According to RPBE, Cu2SnMoSe6 [No. 146] (using the Cu2SnMoS6 cell parameters) has a calculated energy band gap of 0.00 eV.